Ba3Sc2Cr2As2O5 in I4/mmm, (103) facet, top layer Ba, then CrO (out of CrO2) and As by r2SCAN meta-GGA -> work function φ 2.09 eV
Ta0.5Zr0.5Ir3 in Pm-3m, random alloy by r2SCAN meta-GGA -> mixing enthalpy ΔH_mix -10.7 meV/atom, regular-solution interaction parameter -0.172 eV per shared site, D_calc 19.55 g/cm³, relative volume deviation from Vegard's law 0.0 %
Na6(PO4)2·H2O in C2/c, (110) facet, top layer half a layer of O, then half a layer of O and H, from the bulk band edges by r2SCAN meta-GGA -> E_vac − E_CBM 1.11 eV
Ca3SeS2 in P-3m1, (10-10) facet, top layer half a layer of CaSe, then CaS by r2SCAN meta-GGA -> surface energy per unit area 1.07 J/m2
2H-WS2 in P63/mmc, W-site vacancy complexed with Re substituting for W by HSE06 hybrid DFT -> M_tot (q = 0) 1 μ_B, M_tot (q = -1) 0 μ_B, M_tot (q = -2) 1 μ_B
Ca5MnO6 in C2/m, (51-1) facet, top layer Ca5MnO6, then Ca5MnO6, from the bulk band edges by r2SCAN+U -> ionization energy 3.59 eV
Sr3P6O6N8 in P-3, N self-interstitial, chemical potential limit: equilibrium with host decomposition phases by r2SCAN with HSE06 band edges (remark: further charges may be stable) -> midgap formation energy 2.69 eV
CaGe2O5 in Pbam, Co on Ge's site, site 4e at 0 0 0.25 by r2SCAN with HSE06 band edges -> (+1/0) charge transition level above the VBM 1.17 eV, (+1/0) charge transition level below the CBM 3.71 eV, (0/-1) charge transition level above the VBM 2.44 eV, (0/-1) charge transition level below the CBM 2.44 eV, (-1/-2) charge transition level above the VBM 4.52 eV, (-1/-2) charge transition level below the CBM 0.36 eV
YCuP2 in P4/nmm, (100) facet, top layer YCuP2, then YCuP2 by r2SCAN meta-GGA -> work function φ 3.99 eV
Cu2MgSiTe3S in Cm, (11-1) facet, top layer Cu, then Te, from the bulk band edges by HSE06 hybrid DFT -> E_vac − E_CBM 4.28 eV
SrCaNiZn in R3m by r2SCAN+rVV10 -> layer strain upon isolation from the bulk 0.9 %, repeat distance per layer in the bulk 7.53 angstrom, shortest interatomic distance between layers 4.33 angstrom
Ca2Zr3O8 in C2/m, Nb substituting for Zr, Wyckoff site 4h, x = 0, y = 0.26, z = 0.5 by HSE06 hybrid DFT -> (+1/0) charge transition level above the VBM 4.11 eV, (+1/0) charge transition level below the CBM 1.29 eV, (0/-1) charge transition level above the VBM 4.78 eV, (0/-1) charge transition level below the CBM 0.62 eV
AgCuO2 in C2/m, O-site vacancy, chemical potential limit: equilibrium with host decomposition phases by r2SCAN with HSE06 band edges -> defect formation energy of the 0 charge state for EF at the valence band edge 1.40 eV, defect formation energy of the -1 charge state for EF at the valence band edge 2.21 eV
AuAlSe2 in Ibam, Se antisite on the Al site by r2SCAN+rVV10 with HSE06 band edges (remark: further charges may be stable) -> unpaired electron count at charge 0 1, unpaired electron count at charge -1 0.00, unpaired electron count at charge -3 0.00
MgO in Fm-3m, vacancy of O next to interstitial H by PBE0 (remark: the atom fills the vacancy; at or just beyond a band edge in HSE06) -> (+1/-1) charge transition level above the VBM 6.92 eV, (+1/-1) charge transition level below the CBM 0.36 eV
Co2Ir in Cm, (100) facet, top layer half a layer of Ir, then Co and Ir and, on the other side, top layer half a layer of Ir, then Co by r2SCAN meta-GGA -> mean surface energy γ 2.57 J/m2, mean direction-averaged surface stress (tensile positive) 1.9 N/m
Ag2Ga2Te3Se in C2, Ga on Ag's site by r2SCAN+rVV10 with HSE06 band edges (remark: further charges may be stable) -> (+2/+1) charge transition level above the VBM 0.70 eV, (+2/+1) charge transition level below the CBM 0.56 eV, (+1/0) charge transition level above the VBM 0.74 eV, (+1/0) charge transition level below the CBM 0.52 eV
rhombohedral LaGaO3 in R-3c, Zr on La's site by r2SCAN with HSE06 band edges (remark: further charges may be stable) -> unpaired electron count at charge +1 0.00, unpaired electron count at charge 0 1
wurtsalt ZnZrN2, N-site vacancy, crystallographic site 1c: x/a = 2/3, y/b = 1/3, z/c = 0.19 by r2SCAN with HSE06 band edges (remark: further charges may be stable) -> 0–0 transition energy for electron capture starting from charge state +2 2.34 eV, structural relaxation energy after a defect of charge +2 captures an electron 0.66 eV, mean phonon energy Eph for capture of an electron by the +2 charge state 33 meV, lower limit on the Huang–Rhys factor for electron capture by a center of charge +2 20.2, classical electron capture barrier ΔEb (initial charge +2) 1.07 eV, photoluminescence peak energy for radiative recombination of a conduction-band electron with the defect in charge state +2 1.68 eV
LuZrSb in I4/mmm, (101) facet, top layer Sb, then Zr and, on the other side, top layer Lu, then Zr by r2SCAN meta-GGA -> mean surface energy γ 1.42 J/m2, mean direction-averaged surface stress (tensile positive) 1.6 N/m
ordered Cd0.5Zn0.5S in P-4m2, (100) facet, top layer ZnS, then CdS, from the bulk band edges by r2SCAN meta-GGA -> E_vac − E_CBM 4.39 eV
SrZnNi(PO4)2 in P-1, (001) facet, top layer Sr, then O by r2SCAN+U -> Sr surface-atom displacement along the outward normal, referenced to the slab center -0.34 angstrom
Ca2MgWO6 in P21/c, (010) facet, top layer O, then O, from the bulk band edges by HSE06 hybrid DFT -> E_vac − E_CBM 3.19 eV
NdMoO4Br in P-1, interstitial H, growth conditions most conducive to defect formation by r2SCAN with HSE06 band edges -> defect formation energy of the +1 charge state for EF at the valence band edge -0.64 eV, defect formation energy of the 0 charge state for EF at the valence band edge 1.38 eV, defect formation energy of the -1 charge state for EF at the valence band edge 4.22 eV